Computed values

orthorhombic AuTlSb (Pna21, #33) / r2SCAN+SOC (remark: doubtful: it includes the strain energy of another functional's geometry) / ΔH_f: -0.11 eV/atom
Cu2Bi2O2SSe (P4mm) / HSE06+D3(BJ) (remark: doubtful: it includes the strain energy of another functional's geometry) / ΔH_f: -0.80 eV/atom
tetragonal BaPdInSn2 (I4mm, #107) / MACE-MPA-0 (machine-learned potential) / ΔH_f: -0.60 eV/atom
tetragonal Ti4Cu3PtAl8 (I4/mmm, #139) / MACE-MPA-0 (machine-learned potential) (remark: doubtful: it relaxed to a cell whose proportions differ from the given one's by over 8%) / ΔH_f: -0.44 eV/atom
orthorhombic ordered Ba0.75Sr0.25Se0.75Te0.25 (Pmmm, #47) / PBEsol / ΔH_f: -1.96 eV/atom
tetragonal Ru2CoAl3 (P4/nmm, #129) / HSE06 (remark: doubtful: it includes the strain energy of another functional's geometry) / ΔH_f: -0.73 eV/atom
CsLiCuAgBr4 (C2) / HSE06 / ΔH_f: -1.20 eV/atom
orthorhombic Mn5Al (Cmmm, #65) / MACE-MPA-0 (machine-learned potential) / ΔH_f: -0.13 eV/atom
Au2CuSn3 (P6322) / PET-MAD-S 1.6 (machine-learned potential) / ΔH_f: -0.07 eV/atom
tetragonal ScRu2Ga2 (P4/mbm, #127) / MACE-MPA-0 (machine-learned potential) / ΔH_f: -0.50 eV/atom
Fe2Co3 (R-3m) / optPBE-vdW (remark: not the ground state; doubtful: it includes the strain energy of another functional's geometry) / ΔH_f: 0.09 eV/atom
Tl3SbAs2Te6 (C2/m) / HSE06 / ΔH_f: -0.15 eV/atom